Simulation summary

CsOsF6 (cesium hexafluoroosmate(V)) in R-3m
functional: r2SCANh
total magnetic moment per atom: 0.38 μB/atom